Calculations on a neutral Cl vacancy defect in cubic CuH3NCl in I2_13 (48-atom host supercell) with PBEsol yield a calculated maximum gap around the Fermi energy of 0.896 eV and a calculated HOMO-LUMO gap of 0.249 eV.
As measured, undoped In2O3 (cubic, Ia-3) has a band gap of 2.8 eV. Calculations on Be on the In site (site 2 of 2) in cubic indium(III) oxide (on 1 of 16 sublattice sites) with HSE06 (remark: doubtful) yield a calculated maximum gap around the Fermi energy of 1.774 eV.
Calculations on monoclinic SrCaRuCuZn6 in Cm with PBEsol yield a volume of 19.7 A^3/atom.
With r²SCAN+D3(BJ), we obtain for the (100) surface of YGeS in P4/nmm (11.2 Å film) a surface formation energy of 1.39 J m⁻².
With BEEF-vdW, we obtain for a (11-20)-oriented surface of rhombohedral BiInF6 (bismuth indium fluoride) in R-3 (11.7 Å thick layer) a valence band maximum below the vacuum level of 8.92 eV.
With PBEsol, we obtain for I on the Te site in orthorhombic MgPd7Te2 (magnesium palladium telluride) in Fmmm (on 1 of 6 sublattice sites) a substitutional energy of 0.95 eV.
Calculations on the (11-20) surface of CaPdZnGa in R3m (4.3 Å film) with HSE06 yield a calculated Eg of 0.00 eV.
With r²SCAN+rVV10, we obtain for a neutral Sn vacancy (site 1 of 2) in MgFeSn2O6 in R3 (40-atom cell) a DOS near EF (about ±0.4 eV) of 0.002 states/eV per atom, a M_tot per cell of 20 μ_B and a maximum local spin moment of 4.038 μ_B.